| Compound | Space group | Functional | Result |
|---|---|---|---|
| Nb4VSn2 | R-3m | DFT-r2SCAN | permittivity at 633 nm (ε1) 5.8; permittivity at 633 nm (ε2) 27 |
| BeSr2Si2O7 | #113 | DFT-r2SCAN | electron density of states mass 0.46 m_e; effective density of conduction states at 300 K 7.9e+18 per cm³; distance to the next conduction band 1.33 eV; hole mass 5.0 m_e; hole density of states mass 12 m_e; effective density of valence states at 300 K 1.1e+21 per cm³ |
| POCl2F | P21/c | r2SCAN+rVV10 | mean Bader basin volume (P) 4.3 Å³; mean Bader basin volume (O) 19.5 Å³; mean Bader basin volume (Cl) 31.3 Å³; mean Bader basin volume (F) 16.0 Å³ |
| FeSc2Ge2 | #12 | DFT-r2SCAN | mean Bader basin volume (Sc) 11.9 Å³; mean Bader basin volume (Fe) 15.9 Å³; mean Bader basin volume (Ge) 23.8 Å³ |
| Ga6PtBa | #123 | DFT-r2SCAN | states at the Fermi level 0.28 per eV per atom |
| Au6Ca2Ba | #71 | DFT-r2SCAN | mean Bader basin volume (Ba) 25.6 Å³; mean Bader basin volume (Ca) 13.4 Å³; mean Bader basin volume (Au) 28.4 Å³ |
| MgZr6O12 | R-3 | DFT-HSE06 | theoretical gap of one spin 5.52 eV |
| FeTi10Sb5 | #97 | DFT-r2SCAN | net magnetic moment 0.00 μB per atom |